DFT results

PdPtCo2Ge2 in P4mm, No. 99, neutral Co-on-Pd antisite defect, periodic cell with 24 atoms | PBEsol | density of states within about 0.4 eV of the Fermi level 0.986 states/eV per atom | spin polarisation near the Fermi level -46.61 % | net spin moment of the cell 5.531 μB | largest spin moment on one atom 1.295 μB
CaCu2O3 in Pmmn, No. 59 | HSE06 (remark: doubtful: the average over energy may be far from the value at the Fermi level itself, and can even change the other way) | density of states within about 0.4 eV of the Fermi level 0.188 states/eV per atom
MoSi2-type Ti2Pd in I4/mmm, Y substituting for Ti, 1 in 18 | OFR2 | density of states within about 0.4 eV of the Fermi level 0.785 states/eV per atom
Ba2Pd3In in R-3m, No. 166, neutral In monovacancy, periodic cell with 24 atoms | LDA | density of states within about 0.4 eV of the Fermi level 0.489 states/eV per atom
Ba4ScNb3O12 in Im-3m, neutral Ba vacancy, 40-atom cell | PBEsol | density of states within about 0.4 eV of the Fermi level 0.200 states/eV per atom
Y4ZrN5 in I4/m, neutral Y vacancy, 30-atom cell | PBEsol | density of states within about 0.4 eV of the Fermi level 0.068 states/eV per atom
TaNbMoP3 in Cm | HSE12s | density of states within about 0.4 eV of the Fermi level 0.331 states/eV per atom
TaReSi in P31m, Ti substituting for Ta, 1 in 9 | r2SCAN+SOC | density of states within about 0.4 eV of the Fermi level 0.523 states/eV per atom
AgPtCu10 in I4/mmm, No. 139 | optPBE-vdW | density of states within about 0.4 eV of the Fermi level 0.293 states/eV per atom | energy of mixing from AgCu5 and PtCu5 in the P4/mmm structure -1.607 meV/atom
Y2Ir3PtSi4 in C222, No. 21 | TM | density of states within about 0.4 eV of the Fermi level 0.460 states/eV per atom
Ba2SrTaO6 in P2_1/c, No. 14, K incorporated on the Sr sublattice, site fraction 1/4 | HSE12 | density of states within about 0.4 eV of the Fermi level 0.376 states/eV per atom
Sr2Cu4ZnSi3 in C222, No. 21, As incorporated on the Si sublattice (4-fold site), site fraction 1/9 | PBEsol | density of states within about 0.4 eV of the Fermi level 0.410 states/eV per atom